With DFT-PBEsol, we obtain for a (110)-oriented slab of CuGd (thickness ~12 Å, In replacing the outermost Cu atoms) a net magnetization of 3.63 μB per atom.
With DFT-PBEsol, we obtain for MoO8TiV2(100) surface [Cmm2] (9.7 Å thick film) a net magnetization of 0.12 μB per atom.
With DFT (r2SCAN), we obtain for AsCrTe [P213] a net magnetization of 1.00 μB per atom.
Calculations on Ba2FeO6Sr [I4/m] with DFT-PBEsol yield a net magnetization of 0.40 μB per atom.